Within LDA, Hf3PtS8 [P-3m1] (remark: doubtful: it includes the strain energy of another functional's geometry) is found to have a ΔEf of -1.40 eV per atom.

Within r²SCAN, FrAg3S2 [P-3m1] is found to have a wavenumber of the lowest-lying optical phonon at the Brillouin zone centre (negative if imaginary) of 41.61 cm⁻¹.

Within r²SCAN, tetragonal Ta2AuNiCu2In2 [P-4m2] is found to have an elastic constant C33 of 191.0 GPa, an elastic constant C44 of 75.33 GPa, a Voigt-Reuss-Hill Poisson ratio ν_VRH of 0.381, a longitudinal acoustic velocity (polycrystalline average) of 4.215 km/s, a transverse elastic wave velocity in the polycrystal of 1.847 km/s and a Debye temperature ΘD from the average sound velocity of 246.9 K.

Ir4AgCu [Amm2] was studied in PET-OMat-S (machine-learned potential), where its volume equals 14.6 Å^3/atom.

tetragonal CaPb4S5 [I4/m] was studied in PBEsol, where its strong-absorption onset (α = 10 μm⁻¹) equals 1.748 eV, its optical reflectivity at a wavelength of 589 nm equals 42.96 %, its real part of the complex refractive index at 589 nm equals 4.616, its 589 nm extinction coefficient equals 0.912, its real part of the complex refractive index at 193 nm equals 1.035 and its 193 nm extinction coefficient equals 2.205.

rhombohedral LaRu2FeO6 [R3] was studied in PBEsol (remark: doubtful), where its ΔEf equals -1.60 eV per atom.

Within r²SCAN, LiCu2InTiSe4 [P-42m] is found to have a me* of 0.88 mₑ.

Within PBEsol+SOC, ErP [P63/mmc] is found to have a N(E) within ~0.2 eV of EF of 3.421 states/eV per atom, a largest local magnetic moment (spin contribution) of 2.520 μB and a magnitude of the largest atomic orbital magnetic moment of 3.318 μB. Experiment gives ErP (NaCl type) an ordered moment of 5.7 μB (for Er, low temperature, neutron diffraction).

Within AM05, rhombohedral NiAu [R-3m] is found to have a calculated band-gap energy of 0.00 eV.

Within r2SCAN-L, Cd4Pd2GaAl [P-6m2] (+2.4% biaxial strain in the (0001) plane, other dimensions held) is found to have a calculated band-gap energy of 0.00 eV.

CuAu-type LiBi was studied in TPSS, where its volume equals 23.3 Å^3/atom.

Within HSE06, Ag2CdSiSe2Te2 [Fmm2] (+2% biaxial strain in the (001) plane, other dimensions held) is found to have a calculated band-gap energy of 0.83 eV.